| formula | case | functional | remark | vibrational frequency in the harmonic approximation [cm^-1] |
|---|---|---|---|---|
| (101)-oriented alpha-cristobalite SiO₂ with 4.9 Q3 Si-OH surface sites per nm² | band of the bend of OH bonded to Al and Si (one mode per cell) at the reacting site after the step O-SiMe3* + AlMe2(OiPr) → O-AlMe(OiPr)* + SiMe4 (earlier: SiMe3(NMe2) binds at O-H and loses NMe2 as HNMe2), in-plane cell area of 1.6 nm² | PBEsol | such values missed their lab check in r2SCAN+rVV10; the product may have lower forms | 1106 |